crystal  symmetry  system  method  calculated widest DOS gap near the Fermi level EF [eV]  calculated HOMO-LUMO gap [eV]
Zr2N2Se  P63/mmc, #194  P_N, 1 in 16  HSE  0.739  0.739